First-principles data

Formula	Space group	Case	Theory	Remark	Result
tetragonal SrVO2H	P4/mmm	-	PBEsol+U	-	magnetic moment 0.00 Bohr magnetons per atom
trigonal Cd5MgSe4Te2	P3m1	+1.6% uniaxial strain along [11-20], other dimensions held	HSE06	-	mean distance to the closest neighbouring atom 2.691 Å; minimum distance from Se to its nearest neighbors 2.586 Å; maximum first-shell bond length around selenium 2.707 Å
Sn5S2SeTe2	R-3m	-	r²SCAN	-	formation energy from the elements -0.33 eV atom⁻¹
Mo8Ni	I4/mmm	-	r²SCAN	-	cell parameter a 9.290 Å; lattice parameter c 3.163 Å; mass density 10.05 g/cm3; mean distance to the closest neighbouring atom 2.677 Å
orthorhombic GaBNAs	Pmm2	-	HSE06	-	DOS within ~0.2 eV of E_F 0.259 states/eV per atom; average v_F 7.282 10⁵ m/s
hexagonal Sc5Ge3 (scandium germanide)	P63/mcm	+2.4% uniaxial strain along [1-100], other dimensions held	r²SCAN	-	calculated VBM–CBM gap 0.00 eV
MgZn5Se6	P3m1	-	PBEsol	without LO-TO splitting	highest Γ-point phonon frequency 324 1/cm
monoclinic Cs5AuCl4 (cesium gold chloride)	C2/m	-	r²SCAN-L	doubtful: it includes the strain energy of another functional's geometry	formation energy from the elements -1.80 eV atom⁻¹